First-principles data

tetragonal Cu<sub>2</sub>MgGeTe<sub>4</sub> [No. 82] was studied in PBEsol0 (remark: doubtful), where its theoretical lowest direct band-gap energy E<sub>dir</sub> equals 1.576 eV.
Within WC, tetragonal NaInBr<sub>4</sub> [No. 82] is found to have a theoretical lowest direct band-gap energy E<sub>dir</sub> of 3.109 eV.
orthorhombic MgHgBeS<sub>3</sub> [No. 44] was studied in HSE06, where its theoretical lowest direct band-gap energy E<sub>dir</sub> equals 2.594 eV.
Within HSE06, trigonal MgHg<sub>2</sub>Zn<sub>3</sub>S<sub>6</sub> [No. 156] (under 1.5 GPa pressure) is found to have a theoretical lowest direct band-gap energy E<sub>dir</sub> of 1.897 eV.